reaction Mo(CH2CHCH2)Cp(CO)2* → Mo(CH2CHCH)Cp(CO)2* + H* on Mo(110) precovered with 2.9 CH2CHCH2 per nm², slab cell with a surface area of 1.75 nm² by RPBE//rev-vdW-DF2 (remark: the layer rearranges into a higher form than its reference, and a lower one may exist; the search may have missed a lower arrangement of the layer; only an estimate, as no saddle converged) => apparent activation energy relative to the gas-phase reactant 1.32 eV, transition-state energy relative to that on the clean surface, both referenced to the gas phase 2.79 eV
cleavage of HCN* into CH* and N* on Ru(0001) with 9.8 CH per nm² preadsorbed, slab cell with a surface area of 1.02 nm² by RPBE//rev-vdW-DF2 (remark: any barrier to entering the layer is left out) => apparent activation energy relative to the gas-phase reactant 0.34 eV